- Ir5RuB4 (space group C2/m): r²SCAN bulk modulus 314 GPa
- Ag5AtF4 (space group C2/m): r²SCAN real relative permittivity (n² − k²) at 633 nm 6.6, imaginary dielectric function ε2(633 nm) 1.8
- Bi2FeGd6 (space group P-62m): r2SCAN+rVV10 6s orbital population per Bi atom (occupied states) 1.6, occupied Bi 6s band centre relative to EF -11.34 eV, 6p orbital population per Bi atom (occupied states) 3.7, occupied Bi 6p band centre relative to EF -2.91 eV
- PbYH (space group P-6m2): r²SCAN ρλ along the worst axis 75.9 ×10⁻¹⁶ Ω m²
- CuRbBr3 (space group I4/mmm): r2SCAN+rVV10 bulk modulus 21 GPa
- Nb2TmK3O8 (space group P-3m1): r²SCAN conduction-band effective mass 1.20 m_e
- WCs4F10 (space group I4): r2SCAN shifted to the HSE06 gap index of refraction at 589 nm for light polarized perpendicular to the c-axis 1.51, refractive index along the c axis at 589 nm 1.50
- Cr(SeO3)F (space group P-1): HSE calculated electronic band gap 4.1 eV